First-principles data

DFT-r2SCAN predicts that a neutral yttrium vacancy (VY) in rhombohedral Y₂Sc₂GaN₅ (yttrium scandium gallium nitride) (space group No. 166) (30-atom supercell, referenced to the pure elements) has a ΔE_f of 9.04 eV.
DFT-HSE06 gives a neutral Ge-on-Si antisite (next to 2 Ge, 4 Mo, 4 Ru and 4 Si) in Mo2Ru3Si3Ge2 (space group P2/m) (30-atom cell, from the pure elements) (remark: doubtful: it includes the strain energy of another functional's geometry) a ΔE_f of 0.55 eV.
rev-vdW-DF2 gives a neutral rhodium vacancy (VRh) (next to 8 Rh and 4 Sn) in tetragonal WRh₆Sn intermetallic (space group No. 123) (32-atom supercell, referenced to the pure elements) (remark: doubtful: it includes the strain energy of another functional's geometry) a ΔE_f of 0.91 eV.
rev-vdW-DF2 predicts that a neutral phosphorus antisite on the gold site (PAu) in tetragonal La₂Pd₃AuP₄ (lanthanum palladium gold phosphide) (space group No. 115) (40-atom supercell, referenced to the pure elements) (remark: doubtful: it includes the strain energy of another functional's geometry) has a ΔE_f of 0.99 eV.
DFT-HSE06 predicts that a neutral gold vacancy (VAu) (next to 3 Au, 3 Ge and 8 Sc) in rhombohedral Sc₄Au₃Ge (scandium gold germanide) (space group No. 166) (32-atom supercell, referenced to the pure elements) (remark: doubtful: it includes the strain energy of another functional's geometry) has a ΔE_f of 1.59 eV.
DFT-PBEsol predicts that a neutral platinum vacancy (VPt) (7-fold site) in monoclinic La₃Rh₂Pt₇ intermetallic (space group No. 12) (36-atom supercell, referenced to the pure elements) has a ΔE_f of 2.44 eV.
optB88-vdW predicts that a neutral tin vacancy (VSn) (site 2 of 3) in tetragonal Sr₂PdNi₃Sn₄ intermetallic (space group No. 115) (30-atom supercell, referenced to the pure elements) (remark: doubtful: it includes the strain energy of another functional's geometry) has a ΔE_f of 2.10 eV.
DFT-HSE06 gives a neutral Cl interstitial in Rb2NaIrCl6 (space group I4/m) (30-atom cell, from the pure elements) (remark: doubtful: it includes the strain energy of another functional's geometry) a ΔE_f of 2.06 eV.
PET-MAD-S 1.6 (machine-learned potential) predicts that a neutral magnesium self-interstitial (Mgᵢ) in orthorhombic Ba₂MgP₂ (barium magnesium phosphide) (space group No. 72) (30-atom supercell, referenced to the pure elements) has a ΔE_f of 0.97 eV.
DFT-HSE06 predicts that a neutral sodium antisite on the tin site (NaSn) in cubic Na₁₀SrSn₁₂ intermetallic (space group No. 217) (46-atom supercell, referenced to the pure elements) (remark: doubtful: it includes the strain energy of another functional's geometry) has a ΔE_f of 1.05 eV.
DFT-r2SCAN gives a neutral hydrogen interstitial (Hᵢ) in monoclinic Pd₄AuAl intermetallic (space group No. 12) (36-atom supercell, referenced to the pure elements) a ΔE_f of 0.24 eV.
vdW-DF gives a neutral antimony self-interstitial (Sbᵢ) in hexagonal ScSb (scandium antimonide) (space group No. 194) (Sb-rich limit, 32-atom supercell) (remark: doubtful: it includes the strain energy of another functional's geometry) a ΔE_f of 3.41 eV.
DFT-HSE06 predicts that a neutral In vacancy (site 2 of 5) in Ca3YIn12 (space group P4/mmm) (32-atom cell, from the pure elements) (remark: doubtful: it includes the strain energy of another functional's geometry) has a ΔE_f of 0.98 eV.
DFT-r2SCAN gives a neutral tin vacancy (VSn) (site 2 of 3) in triclinic SnGe (tin germanide) (space group No. 2) (Ge-rich limit, 24-atom supercell) a ΔE_f of 2.23 eV.
TM gives a neutral antimony vacancy (VSb) in tetragonal CrPt₆Sb (chromium platinum antimonide) (space group No. 123) (32-atom supercell, referenced to the pure elements) (remark: doubtful: it includes the strain energy of another functional's geometry) a ΔE_f of 1.88 eV.
MACE-MPA-0 (machine-learned potential) gives a neutral strontium self-interstitial (Srᵢ) in tetragonal SrGa₂O₄ (strontium gallium oxide) (space group No. 122) (28-atom supercell, referenced to the pure elements) a ΔE_f of 2.05 eV.
SevenNet-l3i5 (machine-learned potential) gives a neutral iron vacancy (VFe) (next to 4 Co and 4 Fe) in tetragonal Fe₃Co₂ intermetallic (space group No. 139) (Fe-rich limit, 25-atom supercell) a ΔE_f of 2.27 eV.
r²SCAN+D3(BJ) gives a neutral Cu-on-Se antisite in Sr2Cu2SSeF2 (space group P4mm) (32-atom cell, from the pure elements) (remark: doubtful: it includes the strain energy of another functional's geometry) a ΔE_f of 4.37 eV.
DFT-r2SCAN gives a neutral tantalum vacancy (VTa) (site 2 of 5) in monoclinic Zr₃Ta₅C₈ (zirconium tantalum carbide) (space group No. 8) (48-atom supercell, referenced to the pure elements) a ΔE_f of 5.76 eV.
PET-MAD-S 1.6 (machine-learned potential) gives a neutral carbon vacancy (VC) in hexagonal ZrTiCSe (space group No. 186) (32-atom supercell, referenced to the pure elements) a ΔE_f of 2.82 eV.
optB86b-vdW predicts that a neutral germanium vacancy (VGe) (site 4 of 4) in tetragonal Ge₃Si₄ (space group No. 119) (Ge-rich limit, 28-atom supercell) (remark: doubtful: it includes the strain energy of another functional's geometry) has a ΔE_f of 2.80 eV.
DFT-r2SCAN gives a neutral indium antisite on the aluminum site (InAl) (site 3 of 4) in orthorhombic InAl₄P₄As (space group No. 44) (30-atom supercell, referenced to the pure elements) a ΔE_f of 0.75 eV.
DFT-HSE06 gives a neutral zinc antisite on the gold site (ZnAu) (14-fold site) in tetragonal Mg₃Sc₂Au₂Zn intermetallic (space group No. 115) (32-atom supercell, referenced to the pure elements) (remark: doubtful: it includes the strain energy of another functional's geometry) a ΔE_f of 1.01 eV.
DFT-PBEsol gives a neutral Sc interstitial in BaScCuTe3 (space group Cmcm) (36-atom cell, from the pure elements) a ΔE_f of 1.63 eV.